Calculated properties

r2SCAN+rVV10 run on K2NaSbSe2S2 (Fmm2, orthorhombic) finished: calculated density = 3.34 g/cm³, ΔE vs. competing phases = 4 meV atom⁻¹, cohesive energy Ec = 3.18 eV per atom
DFT-r2SCAN run on Al2GeAs (P-4m2, tetragonal) finished: calculated density = 3.59 g/cm³, ΔE vs. competing phases = 131 meV atom⁻¹, cohesive energy Ec = 3.67 eV per atom, total density of states (TDOS) at EF = 0.21 per eV per atom
DFT-r2SCAN run on KB3Se5 (Pna2_1, orthorhombic) finished: calculated density = 3.56 g/cm³, ΔE vs. competing phases = 66 meV atom⁻¹, cohesive energy Ec = 3.97 eV per atom
DFT-r2SCAN run on KZn2O2 (I4/mmm, tetragonal) finished: calculated density = 4.16 g/cm³, ΔE vs. competing phases = 380 meV atom⁻¹, cohesive energy Ec = 2.95 eV per atom, total density of states (TDOS) at EF = 0.14 per eV per atom
DFT-r2SCAN run on HfSnO4 (Pmn2_1, orthorhombic) finished: calculated density = 8.10 g/cm³, ΔE vs. competing phases = 22 meV atom⁻¹, cohesive energy Ec = 6.31 eV per atom
DFT-r2SCAN run on Mg6GeSb (P4/nmm, tetragonal) finished: calculated density = 2.99 g/cm³, ΔE vs. competing phases = 50 meV atom⁻¹, cohesive energy Ec = 2.33 eV per atom, total density of states (TDOS) at EF = 0.18 per eV per atom
DFT-r2SCAN run on TiTa5B12 (R-3m, rhombohedral) finished: calculated density = 11.08 g/cm³, ΔE vs. competing phases = 38 meV atom⁻¹, cohesive energy Ec = 7.37 eV per atom, total density of states (TDOS) at EF = 0.27 per eV per atom
DFT-r2SCAN run on In2Sn5Ir4Te6 (P1) finished: calculated density = 9.21 g/cm³, ΔE vs. competing phases = 69 meV atom⁻¹, cohesive energy Ec = 4.09 eV per atom
r2SCAN+rVV10 run on Li2PbSnBi4Sb2 (R3m, rhombohedral) finished: calculated density = 7.73 g/cm³, ΔE vs. competing phases = 19 meV atom⁻¹, cohesive energy Ec = 2.75 eV per atom, total density of states (TDOS) at EF = 0.06 per eV per atom
DFT-r2SCAN run on half-Heusler TiPdSn finished: calculated density = 7.72 g/cm³, ΔE vs. competing phases = -104 meV atom⁻¹, cohesive energy Ec = 4.65 eV per atom
r2SCAN+rVV10 run on Si3B4O12 (C2) finished: calculated density = 2.51 g/cm³, ΔE vs. competing phases = 36 meV atom⁻¹, cohesive energy Ec = 6.62 eV per atom
DFT-r2SCAN run on LaThBiTe (P4/nmm, tetragonal) finished: calculated density = 9.52 g/cm³, ΔE vs. competing phases = 138 meV atom⁻¹, cohesive energy Ec = 4.77 eV per atom, total density of states (TDOS) at EF = 0.48 per eV per atom
r2SCAN+rVV10 run on Al2GeSe4 (C2) finished: calculated density = 4.10 g/cm³, ΔE vs. competing phases = 79 meV atom⁻¹, cohesive energy Ec = 3.90 eV per atom
DFT-PBEsol run on Sc7O2N5 (C2/m, monoclinic) finished: calculated density = 4.50 g/cm³, ΔE vs. competing phases = -1 meV atom⁻¹, total density of states (TDOS) at EF = 0.18 per eV per atom
r2SCAN+rVV10 run on CsPdH3 (Immm, orthorhombic) finished: calculated density = 4.15 g/cm³, ΔE vs. competing phases = 68 meV atom⁻¹, cohesive energy Ec = 2.66 eV per atom
DFT-r2SCAN run on Mg8Cu8GaSn7 (F-43m, cubic) finished: calculated density = 5.72 g/cm³, ΔE vs. competing phases = 23 meV atom⁻¹, cohesive energy Ec = 3.11 eV per atom, total density of states (TDOS) at EF = 0.33 per eV per atom
DFT-r2SCAN run on AgHg2PO4 (Pbam, orthorhombic) finished: calculated density = 8.02 g/cm³, ΔE vs. competing phases = -28 meV atom⁻¹, cohesive energy Ec = 3.63 eV per atom
r2SCAN+U+rVV10 run on Co2(TeO3)Cl2 (P21/m) finished: calculated density = 4.59 g/cm³, ΔE vs. competing phases = -4 meV atom⁻¹
DFT-r2SCAN run on MoRuB4 (Pmma, orthorhombic) finished: calculated density = 7.29 g/cm³, ΔE vs. competing phases = 7 meV atom⁻¹, cohesive energy Ec = 6.49 eV per atom, total density of states (TDOS) at EF = 0.17 per eV per atom
DFT-r2SCAN run on CsZnF3 (P63/mmc) finished: calculated density = 5.43 g/cm³, ΔE vs. competing phases = 9 meV atom⁻¹, cohesive energy Ec = 3.74 eV per atom
r2SCAN+rVV10 run on CuBe2BS4 (I-42m, tetragonal) finished: calculated density = 3.23 g/cm³, ΔE vs. competing phases = 1 meV atom⁻¹, cohesive energy Ec = 4.65 eV per atom
r2SCAN+rVV10 run on VW2Se2S2 (P-1, triclinic) finished: calculated density = 8.57 g/cm³, ΔE vs. competing phases = 120 meV atom⁻¹, cohesive energy Ec = 5.48 eV per atom
r2SCAN+rVV10 run on Cs2(NO3)(N3) (R3m, rhombohedral) finished: calculated density = 3.06 g/cm³, ΔE vs. competing phases = 115 meV atom⁻¹, cohesive energy Ec = 3.92 eV per atom
DFT-r2SCAN run on NaPb2LaSnSe5 (R3m, rhombohedral) finished: calculated density = 6.18 g/cm³, ΔE vs. competing phases = 27 meV atom⁻¹, cohesive energy Ec = 3.80 eV per atom